Calculated properties

crystal  space group  theory  remark  result  experiment
tetragonal Zn2TeSe  P-4m2, No. 115  GGA-PBE  -  calculated max. energy gap near EF 0.860 eV; calculated gap between the highest occupied and lowest unoccupied levels 0.860 eV  ZnSe0.5Te0.5 (alloy, F-43m): band gap 2.12 eV
tetragonal gallium aluminum phosphide GaAlP2  P-4m2, No. 115  GGA-PBEsol  doubtful: it includes the strain energy of another functional's geometry  formation enthalpy -0.48 eV per atom  -